Simulation summary

Cs4NaAgTa2S8 (F222) by GGA-PBE (remark: doubtful: it includes the strain energy of another functional's geometry) → energy of mixing ΔE_mix (reference states: Cs2AgTaS4 and Cs2NaTaS4, both in space group Fddd) 13.56 meV per atom